compound, symmetry, system, functional, remark, result
Ir(111) (clean surface), -, "C atom (in C4H13NSi2; bonded to 3 H and Si; one of 4 alike) of reacted SiMe3(NHSiMe3) (split into C4H13NSi2 (on Ir) and 2 × CH3 (on Ir)), surface coverage 0.98 nm⁻²", RPBE ΔSCF on r2SCAN+rVV10 geometries, "its lab check passed, but had no case like this; other products may be lower; a charge-transfer final state, so the main line may lie higher", C 1s core-level binding energy relative to E_F (calibrated against one experimental peak) 284.08 eV
the reaction CHCHC* → CCHC* + H* on Rh(211), -, -, r2SCAN+rVV10//rev-vdW-DF2, the same calculation in rev-vdW-DF2 missed its lab check; the slab's lower magnetic state isn't used, activation energy from the adsorbed reactant 0.97 eV
a-InGaZnO4 slab with 6.9 surface OH per nm², -, "reaction HfCl4 → HfCl3* + Cl* at a full inhibitor layer of aniline (bound by aniline + OH* → C6H6N* + H2O; 4.3 per nm²), 1.16 nm² surface unit cell", r2SCAN+rVV10, an unconfirmed saddle; one patch of a glass that a learned potential made; the slab has a lower form, transition-state Bader charge of the reacting O atom -1.33 e; transition-state Bader charge of the reacting Ga atom 1.87 e; transition-state Bader charge of the reacting Hf atom 2.52 e; transition-state Bader charge of the reacting Cl atom -0.70 e
CuCl2(001), -, "reaction Cu(OCH3)* + Cl* + CH3OH(g) → Cu(OCH3)2* + HCl(g) at a top Cu atom (originally bonded to 4 Cl), 1.67 nm² cell", r2SCAN+rVV10, not checked against measurements; a lower magnetic state may exist; a state may be metastable, ΔE of ligand uptake 0.48 eV
an O vacancy with added NH near the interface of amorphous Al2O3 on amorphous InGaZn4O7, -, 0.2 Å into the amorphous Al2O3 from interface 1, r2SCAN meta-GGA, one site in one model; a nearby site is lower; a lower state of another sort isn't counted; the passivant doesn't stay bonded at the defect; not checked against measurements, "NH-radical binding energy (bound if >0), q = +1 before and after binding 4.17 eV"
the gas-phase dissociation WO2F2 → WOF2 + O, -, -, ωB97M-V//ωB97X-D3(BJ), not checked against measurements, D_0 6.85 eV
the reaction Sc(MeCp)3* + H* → Sc(MeCp)2* + MeCpH* on Al/Sc-terminated Al3Sc(111), -, MeCpH: 1-methylcyclopentadiene, harmonic transition-state theory on RPBE//rev-vdW-DF2, "the saddle is only one stage's, and another may be higher; DFT didn't follow the whole path", "base-10 logarithm of the per-site forward rate constant in s⁻¹ at 200 °C and unit coverages -2.0; base-10 logarithm of the per-site forward rate constant in s⁻¹ at 300 °C and unit coverages 0.6; base-10 logarithm of the per-site forward rate constant in s⁻¹ at 400 °C and unit coverages 2.5; log10(k_rev/s⁻¹) at 300 °C, per site at unit coverages 7.4"
monoclinic hafnium dioxide, #14, "Rh substituting for Hf (Rh(Hf)), M_tot = 1 μ_B at q = -2, M_tot = 0 μ_B at q = -3, metastable state at q = -2", HISS, such values missed their lab check, vertical photoluminescence energy for electron capture at charge -2 0.58 eV; vertical optical transition energy for electron ionization at q = -3 2.57 eV
single Ru adatom on Cu(100) with Mg in a quarter of its top layer, -, -, r2SCAN+rVV10, "this method missed its lab check on metal adatoms; the added element's arrangement is assumed; one such structure, met by chance", "adsorption energy from the isolated gas-phase atom, surface-incorporated or rearranged configuration -4.862 eV"
O interstitial in amorphous In-Ga-Zn-O (In:Ga:Zn = 5:1:6), -, "at a site where it rests at charge 0 as a peroxide ion, with O bonded to Zn at 2.00 Å, In at 2.18 Å, and O bonded to Zn at 2.05 Å, In at 2.20 Å, In at 2.34 Å", r2SCAN meta-GGA, "a learned potential made the glass; not checked against measurements, and a related check on crystals missed; one site in one model; includes a lasting rearrangement of the glass", (0/2−) level relative to the valence band maximum 0.39 eV
thermal ALD of Mo on Mo(110) using MoBr4 and CH3CH(CH3)OH, -, "doses: 10 Pa for 2 s then 100 Pa for 10 s, with 5 s purges", a mean-field microkinetic model on r2SCAN+rVV10//rev-vdW-DF2 (worse than guessing on published processes), "this model missed its lab check; no growth of Mo; that may be false, as this functional puts deposition too far uphill", net Mo deposition per ALD cycle at 200 °C 0.00 atoms/nm²; net Mo deposition per ALD cycle at 300 °C 0.00 atoms/nm²; net Mo deposition per ALD cycle at 400 °C 0.00 atoms/nm²
TiAl, P4/mmm, "neutral Ti vacancy, removed Ti referred to the pure element", RPBE on rescaled r2SCAN geometries, "not checked against measurements; run without spin, though r2SCAN would give the crystal moments", formation enthalpy 1.80 eV
[Ti(C6H11NO4)(OH)2] in water, -, "distorted octahedral, singlet, ligand bound by 1 alcohol O, 1 alcohol OH, 1 amine N and 1 carboxyl O, protonated at coordinated alcohol O; ligand, in any protonation state: bicinate", ωB97M-V/SMD//B3LYP-D4 with no outer waters, -, highest occupied orbital eigenvalue ε_H -10.131 eV; lowest virtual orbital energy ε_L (possibly a diffuse state) 0.622 eV; solvation energy ΔE_solv in implicit solvent -151.0 kJ/mol; magnitude of the dipole moment 15.45 D
"initially bare Si(100), with buckled dimers (p(2×2)), after adsorbing 5.1 HCl per nm²", -, "removal of one surface atom as SiHCl(g), 1.18 nm² cell", RPBE//r2SCAN+rVV10, "not checked against measurements; a rebuilt layer, which a real surface needn't reach; an upper bound", "ΔE_removal at the most favorable site found, with any ligands drawn from the surface 2.89 eV"
"gallium zinc oxide (amorphous, 1 Ga per 2 Zn)", -, "O atom (bonded to 1 Ga and 3 Zn; 2.76 Å from the defect) at an O vacancy holding one H (charge -1; as H on metal; the missing O was bonded to 1 Ga and 3 Zn; nearest metals Zn at 1.5 Å, Zn at 1.6 Å, Zn at 1.8 Å, Zn at 2.0 Å and Zn at 3.3 Å)", r2SCAN meta-GGA, "not checked against measurements; a learned potential made the glass; metals trap two of the electrons, and in HSE06 such forms are almost never as stable as charge +1; without the cell's charged background, about 0.2 eV higher per unit of positive charge; with the core hole its sign may differ", initial-state oxygen 1s core-electron binding energy minus its mean value in the film without defects 0.52 eV; defect-induced initial-state shift in the O 1s binding energy of the same atom 0.34 eV
gas-phase dissociation ReO(OMe)⁺ → ReO + OCH3⁺ (rearranged), -, -, ωB97M-V//ωB97X-D3(BJ), not checked against measurements; a ground state's spin is unsure; lacks the spin-orbit correction, 0 K dissociation energy 3.67 eV